Formula & Case & Theory & Remark & ²H quadrupole coupling constant C_Q [MHz] & Quadrupolar asymmetry \\
\hline
indium zinc oxide (amorphous, 1 In per 3 Zn) & H atom (neighbours Zn at 1.63 Å (which has 4 O), Zn at 1.71 Å (4 O); nearest O at 2.35 and 2.51 Å) at an O vacancy with one H 2.1 Å away (charge -1; as H on metal; the missing O was bonded to 2 In and 2 Zn; the metals nearest to the vacant site are Zn at 1.7 Å, In at 2.0 Å, Zn at 2.3 Å, In at 2.6 Å and Zn at 2.6 Å) & LAK on r2SCAN geometries & such values missed their lab check, which had only other elements; a learned potential made the glass; it may ionize in a larger cell; metals trap two of the electrons, and in HSE06 such forms are almost never as stable as charge +1 & 0.090 & 0.10 \\